DFT (r2SCAN) predicts that the (As_Si–V_O) defect complex in low quartz (SiO2) (total magnetic moment 0 μB for q = +1 and 1 μB for q = 0, metastable configuration at q = 0) (remark: such values missed their lab check) has a relaxation energy in charge state +1, from the equilibrium geometry of charge state 0 of 2.80 eV. hybrid DFT (HSE06) gives an Ir_Hf center in m-HfO2 (total magnetic moment 0 μB for q = -5 and 1 μB for q = -6, metastable configuration at q = -5) (remark: the same atoms are lower as another defect; an unsure charge correction; from an extrapolated curve; such values missed their lab check) a relaxation energy in charge state -6, from the equilibrium geometry of charge state -5 of 1.51 eV and a S (q = -6, from the q = -5 geometry) of 63. hybrid DFT (HSE06) predicts that the (S_Si–C_i) defect complex in Si (total spin moment of 1 μB in the +1 charge state and 0 μB in the 0 charge state) (remark: the same atoms are lower as another defect; such values missed their lab check) has a relaxation energy in charge state +1, from the equilibrium geometry of charge state 0 of 0.11 eV, a S (q = +1, from the q = 0 geometry) of 3.5, an effective phonon energy ħΩ in charge state +1, along the +1/0 configuration coordinate of 31 meV, a relaxation energy in charge state 0, from the equilibrium geometry of charge state +1 of 0.11 eV, a S (q = 0, from the q = +1 geometry) of 3.5 and an effective phonon energy ħΩ in charge state 0, along the +1/0 configuration coordinate of 33 meV. hybrid DFT (HSE06) predicts that a F_C center in 4H-SiC (k configuration on the C sublattice, M(q = +1) = 0 μ_B, M(q = 0) = 1 μ_B) (remark: such values missed their lab check) has a relaxation energy in charge state +1, from the equilibrium geometry of charge state 0 of 0.73 eV, a S (q = +1, from the q = 0 geometry) of 13, an effective phonon energy ħΩ in charge state +1, along the +1/0 configuration coordinate of 51 meV, an effective phonon energy ħΩ in charge state 0, along the +1/0 configuration coordinate of 35 meV and a luminescence band width at 0 K for capture of a hole by the defect with charge 0 of 0.42 eV. DD-r²SCAN gives a Ge_N center in GaN (total magnetic moment 0 μB for q = +5 and 1 μB for q = +4, metastable configuration at q = +4) (remark: it has rearranged away from the named sites; the same atoms are lower as another defect; one charge is never the lowest (negative U); an unsure charge correction; such values missed their lab check) a relaxation energy in charge state +5, from the equilibrium geometry of charge state +4 of 1.30 eV, a S (q = +5, from the q = +4 geometry) of 43, an effective phonon energy ħΩ in charge state +5, along the +5/+4 configuration coordinate of 28 meV, a relaxation energy in charge state +4, from the equilibrium geometry of charge state +5 of 1.42 eV, a S (q = +4, from the q = +5 geometry) of 46 and an effective phonon energy ħΩ in charge state +4, along the +5/+4 configuration coordinate of 29 meV. HISS predicts that an O_N center in β-Si3N4 (N site surrounded by 3 Si atoms averaging 1.74 Å away, m_tot(q = -2) = 1 μB, m_tot(q = -3) = 0 μB, q = -3 not in its ground-state configuration) (remark: it has rearranged away from the named sites; one charge is never the lowest (negative U); such values missed their lab check) has a relaxation energy in charge state -2, from the equilibrium geometry of charge state -3 of 1.23 eV, a S (q = -2, from the q = -3 geometry) of 22, an effective phonon energy ħΩ in charge state -2, along the -2/-3 configuration coordinate of 51 meV, a relaxation energy in charge state -3, from the equilibrium geometry of charge state -2 of 1.26 eV, a S (q = -3, from the q = -2 geometry) of 20 and an effective phonon energy ħΩ in charge state -3, along the -2/-3 configuration coordinate of 59 meV. HISS gives a V_Ga center in InGaZnO4 (space group P2/m, no. 10) (cation-ordered cell, M = 0 μB at charge -1, M = 1 μB at charge -2, metastable structure in charge state -1) (remark: one charge is never the lowest (negative U); the same atoms are lower as another defect; a lower electronic state was found; one charge would lose its carrier to a band; such values missed their lab check) a relaxation energy in charge state -1, from the equilibrium geometry of charge state -2 of 0.78 eV, a S (q = -1, from the q = -2 geometry) of 23, an effective phonon energy ħΩ in charge state -1, along the -1/-2 configuration coordinate of 26 meV, a relaxation energy in charge state -2, from the equilibrium geometry of charge state -1 of 0.97 eV, a S (q = -2, from the q = -1 geometry) of 28 and an effective phonon energy ħΩ in charge state -2, along the -1/-2 configuration coordinate of 29 meV.